crystal, symmetry, theory, largest atom-resolved magnetic moment [μB], magnetization [T], "lowest energy among non-FM spin configurations, referenced to FM [meV per magnetic atom]"
Li₂MnI₆, R3̄, r2SCAN+rVV10, 3.58, 0.12, 7
FeVSbO₆, P4₂nm, r2SCAN meta-GGA, 3.89, 0.00, -41